crystal, symmetry, case, theory, result
MoSi3C4, P3m1, "[11-20], [1-100] shear strain component = +6.75%", GGA-PBEsol, density of states within about 0.2 eV of the Fermi level 0.300 states/eV per atom; energy relative to the unstrained cell 19.27 meV/atom; shear stress 8.746 GPa
Tl2SbBi, P4/mmm, under uniaxial strain of +1% in the [001] direction, DFT-LDA, "density of states within about 0.2 eV of the Fermi level 0.520 states/eV per atom; mean Fermi velocity 6.518 10⁵ m/s; energy relative to the unstrained cell 0.503 meV/atom; uniaxial stress, positive in tension 0.271 GPa"
Si4GeSn3, R3m, +0.8% (0001) biaxial strain, GGA-PBE, "density of states within about 0.2 eV of the Fermi level 0.166 states/eV per atom; energy relative to the unstrained cell 1.135 meV/atom; mean in-plane stress, positive in tension 0.828 GPa"
Pd2GeSi, P2_1, -1.2% (001) biaxial strain, GGA-PBEsol, "density of states within about 0.2 eV of the Fermi level 0.289 states/eV per atom; energy relative to the unstrained cell 1.473 meV/atom; mean in-plane stress, positive in tension -1.079 GPa"
LaYTi2O6, P4/mmm, P = 3 GPa, GGA-PBEsol, density of states within about 0.2 eV of the Fermi level 0.384 states/eV per atom
FePtB, Fmmm, -, r²SCAN, density of states within about 0.2 eV of the Fermi level 0.374 states/eV per atom; spin polarisation near the Fermi level -43.92 %; largest spin moment on one atom 2.782 μB
HfTaTiN3, Imm2, -, GGA-PBE, density of states within about 0.2 eV of the Fermi level 0.372 states/eV per atom
AuNiBi2, P-3m1, -, GGA-PBE, density of states within about 0.2 eV of the Fermi level 0.479 states/eV per atom; mean Fermi velocity 6.074 10⁵ m/s